Calculated properties

[r²SCAN+U] Mn₄NCl₅ (#157): computed min. direct gap = 2.86 eV
[r²SCAN+U] Ca₃Co₅O₁₀ (#1): cell volume per atom = 10.7 Å^3/atom
[r2SCAN] Y₂ZnGe (#38): cell volume per atom = 23.3 Å^3/atom
[r²SCAN+U] MnTi6WO16 (Pmmm): volumetric mass density = 5.06 g/cm³
[HSEsol] LiMg₂InTe₄ (#82): computed min. direct gap = 2.40 eV, volumetric mass density = 4.33 g/cm³, E_compound − E_competing phases = 6 meV/atom
[a learned potential, on a structure that the potential relaxed and DFT didn't] YFe2AsN (Cmcm): volume after relaxation with a machine-learning interatomic potential instead of DFT = 13.40 Å^3/atom, MLIP formation energy (MLIP-relaxed structure, no DFT relaxation) = -0.787 eV/atom, ML-potential decomposition energy (negative if stable, structure relaxed by the potential and not by DFT) = 73 meV/atom
[r2SCAN] Hf₄Os₃Si (#229): volumetric mass density = 15.82 g/cm³, E_compound − E_competing phases = 246 meV/atom, cohesive energy (E_coh) = 7.37 eV/atom, DOS at the Fermi level = 0.59 per eV per atom
[r²SCAN+rVV10] Mg₄P₂Te (#166): total magnetic moment per atom = 0.00 μB/atom